Calculated properties

Within TASK, AgAlS2 (P3m1) (strained +4.5% in shear between [1-100] and [0001]) is found to have a direction-averaged hole mass mh (harmonic mean) of 0.767 m_e.

Within PET-MAD-S 1.6 (machine-learned potential), Y4SnN5 (I4/m) (remark: without LO-TO splitting) is found to have a top zone-centre optical mode of 476 1/cm.

hcp Ru (uniaxial [11-20] strain of -1.5%) was studied in r²SCAN, where its average transverse strain equals 0.347 %.

Within WC, LuAu2 (P6/mmm) (uniaxial [0001] strain of +1.2%) is found to have an average volume per atom of 20.4 A^3/atom.